Formula  Case  Theory  Remark  N 1s core ionization energy (relative to the vacuum level of the surface with no adsorbate, calibrated using one experimental peak) [eV]  N 1s BE shift from the substrate signal [eV]
β-Si3N4 (0001) facet functionalized with NH2 at 6.0/nm² and NH at 6.0/nm²  surface N atom (bonded to H and Si, and to Si of the adsorbate; donating an H bond to N; level with the adsorbate-free surface's top heavy atom) beside the adsorbed product of the step N-SiH2(NEt2)* + H → N-SiH2(NEtCHMe)* + H2 (earlier: SiH2(NEt2)2 binds at N-H and loses NEt2 as HNEt2), coverage 0.67 per nm²  PBEsol ΔSCF on r2SCAN+rVV10 geometries  its lab check passed, but had no case like this; the product may have lower forms  401.52  0.97